## Nb2MoAl in #40
PET-OMAD-S (machine-learned potential) results
ΔEf: -0.20 eV per atom

## Rb4IrO4 in #12
PBEsol results
ΔEf: -1.21 eV per atom